{"formula": "Al2O3 film on the In-terminated InP(001) substrate", "case": "P on In's site (charge 0; 0.4 Å into the InP from the interface; nearest its centre are P at 0.0 Å, O at 1.5 Å and O at 1.7 Å) in a stack", "xc": "PBEsol on HSE06 geometries", "remark": "atoms' shifts narrowly missed their lab check; one small model of the interface; this charge may be bound only by the small cell", "initial-state O 1s XPS shift produced by the defect at a single atomic site 1.5 Å from its center [eV]": 0.20, "initial-state O 1s XPS shift produced by the defect at a single atomic site 1.7 Å from its center [eV]": 1.37, "initial-state P 2p XPS shift produced by the defect at a single atomic site 2.4 Å from its center [eV]": 0.03, "initial-state Al 2p XPS shift produced by the defect at a single atomic site 2.9 Å from its center [eV]": 0.04, "initial-state O 1s XPS shift produced by the defect at a single atomic site 3.0 Å from its center [eV]": -1.11, "initial-state P 2p XPS shift produced by the defect at a single atomic site 3.0 Å from its center [eV]": -0.62}